Calculated properties

crystal  symmetry  system  theory  remark  result
amorphous InGaZnO$_{4}$ generated with a cooling rate of 3 K/ps  -  O atom (bonded to 3 Ga and 1 Zn; 3.09 Å from the defect) at interstitial H (charge +1; as a hydroxyl; nearest metals Ga at 2.3 Å, Zn at 2.4 Å, Zn at 2.5 Å, Ga at 2.6 Å and Zn at 3.2 Å)  HSE06 on r2SCAN geometries  such values missed their lab check; a learned potential made the glass  NQCC C_Q for ¹⁷O -3.20 MHz
one Nb atom on substrate-free monolayer 1H-MoS$_{2}$ with an isolated O_S point defect in the top S sublayer  -  -  RPBE on r2SCAN+rVV10 geometries  the same calculation in r2SCAN+rVV10 missed its lab check  saddle-point energy for permeation relative to the free atom -0.19 eV; energy of the penetration transition state referenced to the adatom on the pristine sheet 1.97 eV
interstitial C at the (131) twin boundary in C54 TiSi2  -  one solute atom per 0.73 nm², with a the shortest axis and c the longest  r2SCAN  not checked against measurements  E$_{seg}$ at the most stable site, relative to a bulk TiSi$_{2}$ interstitial site (negative = bound) -1.28 eV
cyclic CCHCHCHCHCH adsorbed on the Ir(211) surface  -  -  rev-vdW-DF2  -  Bader charge on the adsorbate (net) -0.28 e; ΔΦ$_{ads}$ at an area of 1.09 nm² per adsorbate -0.95 eV; wavenumber of the stiffest harmonic adsorbate mode 3092 cm⁻¹
molybdenum (111) surface with adsorbed CH  -  1.2 nm² cell  r2SCAN+rVV10//rev-vdW-DF2  the surface itself rearranges; at best metastable in rev-vdW-DF2  average formation energy per adsorbate with respect to CH$_{4}$ and H$_{2}$ gases, 10.0 adsorbates/nm² 0.90 eV; average formation energy per adsorbate with respect to CH$_{4}$ and H$_{2}$ gases, 10.8 adsorbates/nm² 1.01 eV; average formation energy per adsorbate with respect to CH$_{4}$ and H$_{2}$ gases, 11.6 adsorbates/nm² 1.09 eV
the aqueous cleavage of the B-N bond of B(OH)2-NHBH2 (a cluster model of boron nitride) by HF2⁻  -  3 further explicit waters, etchant at 1 mol/L, associative path  r2SCAN-D4/SMD//B3LYP-D4  this method missed its lab check  free energy of activation ΔG$_{act}$ (25 °C, max. rise from reactants or any prior minimum) 56.4 kJ/mol; log10(k$_{Eyring}$/s⁻¹) per bond at 25 °C with 1 mol/L etchant 2.9
gaseous W(CO)4(PH3)⁻  -  doublet, anion of: tetracarbonyl(phosphine)tungsten  ωB97X-D3(BJ)  -  widest C–W–P angle 180 degrees
monoclinic WO$_{3}$  P2$_{1}$/c  interstitial F atom (F$_\text{i}$)  r2SCAN  the spin is unsure; a lower state may be missing; the guest may have taken a host atom's site  unpaired-spin count for q = +3 0.0